First-principles data

1. ordered Cd0.6Zn0.4S0.4Se0.6(010) (Cm, no. 8), 4.2 Å thick: PBEsol theoretical minimum direct band gap 2.423 eV
2. S (sulfur) (P3_121, no. 152): GW (G0W0@PBE) theoretical band-gap energy 3.1 eV [experimental value: S (Fddd): band gap 2.65 eV (direct)]